Calculated properties

crystal	space group	case	functional	result
ScGeCl	P4/nmm	-	r²SCAN+rVV10	bulk modulus B 69 GPa
triclinic Cd5 Hg2 Se6 Te3 Zn2	P1	-	r²SCAN+rVV10	average volume per atom 29.0 Å³/atom
orthorhombic Cl5 La1 Tl2	Pnma	-	r²SCAN+rVV10	average volume per atom 28.2 Å³/atom
orthorhombic Bi1 La2 O7 Ta1	Cmcm	(011) facet, atoms: as cut, against: InP	r²SCAN+rVV10	E_vac − E_VBM (semilocal DFT) 6.65 eV; EA (semi-local DFT) 3.76 eV
WRe2I9	P21/m	-	hybrid DFT (HSE06)	calculated energy band gap 0.38 eV
orthorhombic Np1 O4 Sr1	Cmmm	-	DFT (r2SCAN)	rigidity modulus 31 GPa; elastic modulus 85 GPa
tetragonal Hf2 Os1 Si2	P4/mbm	(221) facet	DFT (r2SCAN)	E_vac − EF 4.28 eV
orthorhombic Li1 O4 Ta1 Zn1	Imma	-	G0W0 with spin-orbit coupling	calculated energy band gap 4.28 eV
trigonal F1 N36 Si18 W9	P3m1	-	DFT (r2SCAN)	magnetic moment 0.00 Bohr magnetons per atom
triclinic B4 K1 O10 Tl3 Zn2	P-1	-	DFT (r2SCAN)	E_form -1.97 eV atom⁻¹
orthorhombic Lu1 Ni1 Sn1	Pnma	-	DFT (r2SCAN)	rigidity modulus 47 GPa; elastic modulus 124 GPa
hexagonal Ca2 Mg1 Te3	P6_3/mcm	-	r²SCAN+rVV10	density ρ 4.47 g/cm3; ΔE vs. competing phases 60 meV per atom; E_coh 3.86 eV atom⁻¹